Simulation summary

According to the RPA on formation and cohesion (on r2SCAN's orbitals), chalcopyrite MgSiAs2 (remark: from grey As) has a formation energy by the RPA of -0.41 eV per atom.
According to the RPA on formation and cohesion (on r2SCAN's orbitals), ZrPbF6 (space group Cmme) (remark: from hcp Zr) has a formation energy by the RPA of -3.38 eV per atom.
According to the RPA on formation and cohesion (on r2SCAN's orbitals), ZrHfPb2O6 (space group Cm) (remark: from hcp Zr) has a formation energy by the RPA of -2.72 eV per atom.
According to the RPA on formation and cohesion (on r2SCAN's orbitals), BaHBr (space group P4/nmm) has a formation energy by the RPA of -1.68 eV per atom and a cohesive energy by the RPA of 3.44 eV per atom.
At the the RPA on formation and cohesion (on r2SCAN's orbitals) level, TeF6 (space group R-3) shows a formation energy by the RPA of -2.08 eV per atom and a cohesive energy by the RPA of 3.02 eV per atom.